We ran r²SCAN on Ni substituting for Sc at the Σ5 (310)[001] symmetric tilt grain boundary in L1_2-Al3Sc (most favorable segregation site, 1 solute per 1.06 nm²) and found that its minimum Ni-Al distance from the solute is 2.30 Å, its minimum Ni-Sc distance from the solute is 2.63 Å, its Ni solute charge from Bader analysis is -4.06 e and its Voronoi volume of the Ni solute is 12.2 Å³.